Calculated properties

the gas-phase dissociative electron attachment e⁻ + GeF3Br → GeF2Br + F⁻ / ωB97M-V//ωB97X-D3(BJ) (remark: not checked against measurements) / thermochemical onset at 0 K: 1.78 eV
H2Se on H-terminated Si0.5Ge0.5(100)-(2×1), with one H per dimer atom, adsorbed as the whole molecule, 0.82 per square nanometre / r²SCAN+rVV10 (remark: one random arrangement of the alloy) / Bader charge on the adsorbate (net, positive for electron loss): 0.00 e / vacuum level shift ΔE_vac due to adsorption: -0.04 eV
dissociative electron ionisation of an isolated SiFCl2Br molecule giving neutral SiFClBr, Cl⁺ and 2 outgoing electrons / r²SCAN-D4//ωB97X-D3(BJ) (remark: not checked against measurements) / thermochemical onset at 0 K: 17.64 eV
gas-phase reaction B(NCO)3 → B(NCO)2 + NCO / a collision-limit estimate on ωB97M-V//PBE0-D3(BJ) (remark: not checked against measurements) / maximum possible log10 k∞ at 200 °C, k∞ in s⁻¹: -41.9 / maximum possible log10 k∞ at 300 °C, k∞ in s⁻¹: -31.2 / maximum possible log10 k∞ at 400 °C, k∞ in s⁻¹: -23.7
transfer of CH3CH(CH2)CH3 from adsorbed Al(CH3CH(CH2)CH3)Br to the Al-terminated Al3Ta(110) surface leaving adsorbed AlBr / r²SCAN+rVV10//rev-vdW-DF2 (remark: this method puts whole depositions too far uphill; the surface itself rearranges) / ΔE of reaction with adsorbates at infinite separation: 0.82 eV
SiClI3(ads) on CoSi(100) with Co/Si termination / detailed balance with unit sticking on rev-vdW-DF2 (remark: this method missed its lab check on binding energies; an adsorbate has partly split) / log10 of the desorption rate constant in s⁻¹ at 200 °C: -13.0 / log10 of the desorption rate constant in s⁻¹ at 300 °C: -7.8 / log10 of the desorption rate constant in s⁻¹ at 400 °C: -4.1
TaNiB2 (Pnma, #62), r2SCAN cell and atomic positions, with c > a > b / HSE06 + Boltzmann transport with a constant relaxation time (remark: the same calculation in r2SCAN missed its lab check on Hall coefficients for a constant mean free path; a component's sign depends on the scattering that is assumed; so anisotropic that a polycrystal's value can lie far from the mean) / ordinary R_H (B ∥ a, B → 0, 295 K): 3.56 ×10⁻¹⁰ m³/C / ordinary Hall coefficient for B ∥ b and ω_cτ ≪ 1 at 295 K (R_H < 0 for electrons): 9.00 ×10⁻¹⁰ m³/C / low-field ordinary R_H (295 K, H ∥ c): 0.332 ×10⁻¹⁰ m³/C / direction-averaged initial slope dρ_H/dB of the ordinary Hall resistivity at 295 K (negative if electron-like): 4.30 ×10⁻¹⁰ m³/C
Cl–V pair (neutral atoms, isolated), lowest-energy spin-unrestricted solution found / scalar-relativistic CCSD(T) (remark: less sure, as one determinant describes the pair poorly; unlike r2SCAN's) / net number of unpaired electrons at 1.5 Å: 2 / net number of unpaired electrons at 1.6 Å: 2
Cl in place of one Nb atom 4.1 Å below the Si-terminated NbSi2(10-12) surface, Cl relaxes off the site / rev-vdW-DF2 / perpendicular height of chlorine measured from the outermost atoms of the clean surface: -3.46 Å / distance of Cl from the ideal lattice position: 0.94 Å / d_min(Cl–Si): 2.44 Å / d_min(Cl–Nb): 2.50 Å / QTAIM charge of Cl: -0.78 e / maximum displacement of the host atoms: 0.76 Å
reaction Si2H6* → 2 SiH3* on Sc/Si-terminated ScSi(010) (axes c < a < b) / optB88-vdW//rev-vdW-DF2 (remark: the same calculation in rev-vdW-DF2 missed its lab check; the barrier may be too low, as DFT didn't follow the whole path; an earlier saddle may be higher; the saddle is mainly another motion than the bond's breaking) / E_TS − E_IS, with the adsorbed reactant as initial state: 0.52 eV / transition-state energy relative to the gas-phase reactant: -1.36 eV
Si(001)-(2×1) surface terminated with hydrogen except at the reaction site, band of the antisymmetric Si-H stretch of SiH3 bonded to Ge (4 modes per cell) at the reacting site after the step Si2H6(g) → SiH3* + SiH3* (at the two atoms of one dimer (bare Ge and bare Ge)), slab model with a cell area of 2.4 nm² / PBEsol (remark: the product may have lower forms) / avg. bond length (stretching bonds): 1.499 Å
a-In–Ga–Zn–O with cation ratio In:Ga:Zn = 2:1:2, O atom (bonded to 2 In and 1 Zn; 3.75 Å from the defect) at an O vacancy holding two H (charge +2; as one H on metal and a hydroxyl; the missing O was bonded to 2 In, 1 Ga and 1 Zn; nearest metals Zn at 1.9 Å, In at 2.2 Å, Ga at 2.4 Å, In at 2.6 Å and Zn at 3.2 Å) / LAK on r²SCAN geometries (remark: such values missed their lab check; a learned potential made the glass) / ¹⁷O quadrupolar coupling constant C_Q: 4.65 MHz
Ge(110), with one H on each top Ge atom, etch step (*Ge)(*GeH)2GeH + H2O(g) → (*Ge)(*GeH)2Ge(OH) + H2(g) (H2O replacing H), 1.36 nm² cell / transition-state theory on r²SCAN+rVV10 (remark: this method missed its lab check on barriers) / log₁₀ of the barrier-crossing rate (s⁻¹ per free site) from the gas phase at 25 °C and 1 Torr: -23.3 / log₁₀ of the barrier-crossing rate (s⁻¹ per free site) from the gas phase at 250 °C and 1 Torr: -12.2 / log₁₀ of the barrier-crossing rate (s⁻¹ per free site) from the gas phase at 600 °C and 1 Torr: -6.2 / log10 of the elementary-step rate constant in s⁻¹ from the adsorbed state at T = 25 °C: -17.2
(111) superlattice composed of the perovskites SrTiO3 and LaScO3, 2 and 2 cation planes in turn, stress-free, space group P1, pseudocubic axes a ≤ b ≤ c, single domain at 0 K and fixed strain / LDA (remark: the same calculation in r2SCAN+rVV10 missed its lab check; the cell is polar, so this may be a frozen ferroelectric's response; omits the quantum motion that keeps real SrTiO3 non-polar) / minimum eigenvalue of the total (electronic + ionic) dielectric tensor: 42.9 / intermediate principal value of the static permittivity tensor: 47.0 / largest eigenvalue of the static dielectric tensor: 49.3
the transition state in the aqueous cleavage of the Ge-H bond of Ge(GeH3)3-H (a cluster model of germanium) by HF, 3 further explicit waters, etchant at 1 mol/L, direct path with no adduct; at this point: Ge-F forms, Ge-H breaks and H transfer / B3LYP-D4/C-PCM / germanium–hydrogen separation along the bond to the leaving group: 1.786 Å / imaginary frequency magnitude: 1073 1/cm / interatomic distance r(Ge-F) for the developing bond: 2.127 Å / ∠(forming bond, bond to LG): 179 deg
the gas-phase dissociative ionization e⁻ + Rh(NH2)(OAc)2 → Rh(OAc)2⁺ + NH2 + 2 e⁻ / B2GP-PLYP-D3(BJ)//ωB97X-D3(BJ) (remark: not checked against measurements; a ground state's spin is unsure) / thermochemical onset at 0 K: 10.51 eV